First-principles data

We ran r²SCAN on monoclinic ordered W₀.₆Mo₀.₄ [C2/m] (+1.6% biaxial strain in the (001) plane) and found that its unit-cell parameter a is 10.17 Å, its unit-cell parameter b is 3.215 Å, its c-axis length is 7.110 Å, its D_calc is 15.26 g cm⁻³, its mean nearest-neighbour distance is 2.741 Å and its minimum first-shell distance around W is 2.740 Å.